DFT results

Ir interstitial in a-TiSi$_2$O$_6$ (charge state +3, E$_F$ at midgap, averaged over the lowest-energy site of each cell) was studied in r2SCAN+rVV10 on r2SCAN geometries (remark: not checked against measurements; a learned potential made the glass; the glass settled further in some cells), where its incorporation energy with respect to bulk Ir equals 4.65 eV and its formation energy with μ_Ir set to the energy of an isolated Ir atom equals -2.92 eV.